Calculated properties

## 2H-MoTe2 (P63/mmc, #194), Sb-for-Mo substitution (Sb_Mo)
DD-RSH-CAM results
remark: this method missed its lab check on levels
zero-phonon line (ZPL) for electron capture at q = 0: 0.65 eV

## amorphous In-Ga-Zn-O (In:Ga:Zn = 2:1:3), H atom (neighbours Ga at 1.61 Å (which has 3 O), In at 2.04 Å (5 O); nearest O at 2.56 and 2.68 Å; H at 2.19 Å) at an O vacancy holding two H (charge 0; as two H on metals; the missing O was bonded to 1 In, 1 Ga and 2 Zn; nearest metals Ga at 1.9 Å, Zn at 2.1 Å, Zn at 2.1 Å, In at 2.4 Å and Zn at 3.3 Å)
r2SCAN meta-GGA results
remark: such values missed their lab check, which had only other elements; a learned potential made the glass
C_Q(²H): 0.089 MHz
asymmetry parameter η of the electric field gradient tensor: 0.03

## sinoite (Si2N2O), B–H complex (B_Si–H_i), charge +1, spin 1/2, about C1 symmetry, nucleus: B with 1 O at 1.43 Å and 3 N at 1.52 to 1.70 Å, part of the defect, 1.64 Å from the atom with the most spin
DD-PBE0 on HSE06 geometries results
¹¹B isotropic HFCC: -16.9 MHz
¹¹B anisotropic hyperfine constant b (A∥ = a + 2b): 2.05 MHz
e²qQ/h for ¹¹B: -1.31 MHz
site spin magnetisation (Voronoi-cell integration): -0.013 electrons

## rhombohedral Bi2Te3 (R-3m), Cr on Bi's site
r²SCAN+rVV10 with HSE06 band edges results
remark: a charge may not be stable; this method missed its lab check
maximum stable charge state, q_max: 0.00 e
lowest thermodynamically stable charge state: -1 e

## a single Ru adatom on two layers of pseudomorphic Rh on Ru(0001)
DFT (PBEsol) results
remark: functionals disagree on its spin; the added element's arrangement is assumed
adatom–Rh bond length (shortest) at the lowest-barrier diffusion transition state: 2.31 Å
vertical distance above the clean surface's outermost atom at the saddle of the minimum-barrier hop: 1.73 Å
Bader charge in the transition state (TS) of the easiest hop: 0.20 e
absolute Hirshfeld spin moment of the adatom at the saddle point of the easiest hop: 1.50 μB

## bixbyite In2O3, Mg–vacancy complex (Mg_In–V_O), charge +2, spin 1/2, on the In site with 6 O at a mean 2.19 Å, about C1 symmetry, nucleus: In with 6 O at 2.15 to 2.26 Å, 2.26 Å from the atom with the most spin
PBEsol on HSE06 geometries results
remark: the isotropic part lacks core polarization
indium-115 isotropic HFC constant: -58.3 MHz
b(¹¹⁵In) (A∥ = a + 2b): -1.42 MHz

## PSG with a 1:8 P:Si atomic ratio (modeled as Si32P4O74), reaction P=O + HF → P(F)-OH of one molecule with one P=O bond, at one 1.46 Å double bond between the attacked P (bonded to 4 O) and O (bonded to 1 P), selected for its low transition state
transition-state theory on r²SCAN+rVV10 results
remark: not checked against measurements; the glass is a bond-switching model; other bonds change too; the highest of 2 saddles; rough, as the saddle's unstable mode wasn't resolved; no tunnelling or back reaction
log₁₀ A (pre-exponential factor A in s⁻¹, with zero-point correction, 25 °C): 11.9
common logarithm of the rate constant in s⁻¹ at T = 400 °C, given a molecule neighboring the bond: 7.2
reaction rate per bond at 400 °C in equilibrium with a gas reservoir at 1 bar (log10 of the value in s⁻¹): 4.3
log₁₀ A (pre-exponential factor A in s⁻¹, with zero-point correction, 400 °C): 12.1
common logarithm of the rate constant in s⁻¹ at T = 900 °C, given a molecule neighboring the bond: 9.4
reaction rate per bond at 900 °C in equilibrium with a gas reservoir at 1 bar (log10 of the value in s⁻¹): 4.6

## baddeleyite-type HfO2, interstitial Au (Au_i), total magnetic moment 1 μB for q = 0 and 0 μB for q = -1
HSE06 hybrid DFT results
remark: one charge is never the lowest (negative U); such energies were too low in their lab check
E_em for electron capture at q = 0 (vertical, if radiative): 0.95 eV
vertical photoionization energy for electron emission from charge state -1: 3.76 eV

## the reaction Al(C2H5)2* + TaBr5* → Al(C2H5)2Br* + TaBr4* on Al-terminated Al3Ta(110)
optB88-vdW//rev-vdW-DF2 results
remark: the same calculation in rev-vdW-DF2 missed its lab check; a lower minimum lies just before the saddle; the top lies below the separated reactants or products
activation barrier with respect to the separately adsorbed reactants: -0.07 eV

## FSG dielectric (SiOF) with [F] = 7 at.% (Si36F8O68), reaction Si-F + HCl → Si-Cl + HF of one molecule with one Si-F bond, single site chosen for low product energy, bond length: 1.58 Å, attacked Si coordination: 1 F + 3 O, leaving F coordination: 1 Si
r²SCAN+rVV10 results
remark: this method missed its lab check on reaction energies; the glass is a bond-switching model
ΔG_rxn (25 °C, gas-phase byproduct, each gas at 1 bar): 0.51 eV
ΔG_rxn (400 °C, gas-phase byproduct, each gas at 1 bar): 0.51 eV
ΔG_rxn (900 °C, gas-phase byproduct, each gas at 1 bar): 0.51 eV

## gaseous MnI3, name: manganese triiodide
r²SCAN-D4//ωB97X-D3(BJ) results
remark: not checked against measurements; includes a large, rough spin-orbit shift; probably a little low, as the bonds to iodine come out too short
anion vertical electron detachment energy (VEDE): 4.09 eV

## Mo(CH3)Cl3* fragmentation step giving MoCl3* + CH3* on an Mo(111) slab
RPBE//rev-vdW-DF2 results
remark: this method puts whole depositions too far uphill
reaction energy at infinite separation of the adsorbed species: -0.97 eV